Co2Si-type Ni2Ge, (100) face, d_slab = 10.3 Å by PBE → surface energy 1.24 J m⁻²
rock-salt ZrC [Fm-3m], (001) face, d_slab = 4.7 Å by PET-OMAD-S (machine-learned potential) → surface energy 1.76 J m⁻² [observed: ZrC (Fm-3m): mean surface energy = 0.9 J/m²]
MnP [Pnma], (100) face, d_slab = 5.1 Å by CHGNet 0.3.0 (machine-learned potential) → surface energy 1.36 J m⁻²
Li2PdO2 [Immm], (010) surface, 3.8 Å film by PBEsol → surface energy 0.69 J m⁻²
CuSe [F-43m], (110) surface, 3.8 Å film by PBE+D3 (remark: doubtful: it includes the strain energy of another functional's geometry) → surface energy 0.66 J m⁻²
CoCuGe2 [Pmn2_1], (100) face, d_slab = 5.3 Å by PBE → surface energy 1.23 J m⁻²
ordered Hg0.5Zn0.5O [P3m1], (11-20) face, d_slab = 5.0 Å by PBE+D3 (remark: doubtful: it includes the strain energy of another functional's geometry) → surface energy 0.94 J m⁻²
LiSbTe2 [P-3m1], (10-10) face, d_slab = 3.7 Å by optB88-vdW → surface energy 0.52 J m⁻²
Mn2IrCoGe2 [P-6m2], (11-20) face, d_slab = 6.2 Å by PBEsol → surface energy 1.75 J m⁻²
TaW2N3 [P-6m2], (11-20) surface, 5.8 Å film by rev-vdW-DF2 (remark: doubtful: it includes the strain energy of another functional's geometry) → surface energy 2.41 J m⁻²
WMoN2 [I4mm], (110) surface, 6.0 Å film by PBE → surface energy 1.72 J m⁻²
ordered Ge0.5Sn0.5O2 [Cmmm], (010) face, d_slab = 10.0 Å by PBEsol → surface energy 1.17 J m⁻²
vacancy-ordered double perovskite Cs2PtBr6 [Fm-3m], (110) face, d_slab = 7.5 Å by PET-OMat-S (machine-learned potential) → surface energy 0.06 J m⁻²
TiVGe2 [Imm2], (100) surface, 4.8 Å film by PBE (remark: doubtful: it includes the strain energy of another functional's geometry) → surface energy 1.54 J m⁻²
Ti2Ag [I4/mmm], (110) face, d_slab = 12.1 Å by r2SCAN → surface energy 2.06 J m⁻²
columbite TiO2, (010) face, d_slab = 11.0 Å by MACE-MPA-0 (machine-learned potential) → surface energy 0.75 J m⁻² [observed: TiO2 (rutile, P42/mnm): mean surface energy = 2.2 J/m² (anhydrous surface)]
hexagonal GaN, (10-10) face, d_slab = 5.5 Å by SevenNet-l3i5 (machine-learned potential) → surface energy 1.40 J m⁻²
Hf3Sb [P6_3/mmc], (0001) face, d_slab = 7.7 Å by PBE+rVV10L (remark: doubtful: it includes the strain energy of another functional's geometry) → surface energy 1.45 J m⁻²
LiP5 [Pna21], (100) surface, 5.2 Å film by LDA (remark: doubtful: it includes the strain energy of another functional's geometry) → surface energy 0.79 J m⁻²
Ni2In3 [P-3m1], (10-10) surface, 11.3 Å film by PBEsol → surface energy 1.45 J m⁻²
NaBiO2 [C2/c], (001) face, d_slab = 4.8 Å by PBE → surface energy 0.25 J m⁻²
L12 ScIn3, (111) face, d_slab = 7.7 Å by PET-MAD-S 1.6 (machine-learned potential) → surface energy 0.76 J m⁻²
α-PbO2-type GeO2, (010) face, d_slab = 8.1 Å by PBEsol (remark: doubtful: it includes the strain energy of another functional's geometry) → surface energy 1.59 J m⁻²
GeTiO4 [Cmmm], (100) face, d_slab = 9.7 Å by rigid-ion Morse (force field) → surface energy 1.91 J m⁻²